Computed values

Co/Zn(2 ML)/Cu(111) (single adatom, pseudomorphic film) | r²SCAN+rVV10 (remark: the added element's arrangement is assumed) | nearest-neighbor Zn distance at the lowest-energy site 2.22 Å | height above the topmost atom of the clean surface at the most stable adsorption site 1.46 Å | Bader charge at the most stable site 0.12 e | adatom local spin magnetic moment, magnitude, by Hirshfeld analysis at the energetically most favourable site 1.97 Bohr magnetons